Simulation summary

monoclinic (P21/c) ZrO2 with Sc on 12.5% of the cation sites and Ta on 12.5% of the cation sites, stress-free, one quasi-random Zr24Sc4Ta4O64 cell; r²SCAN+rVV10; mean Bader charge of Sc 2.12 e; mean Bader charge of Zr 2.68 e; mean Bader charge of Ta 3.03 e; mean Bader charge of O -1.33 e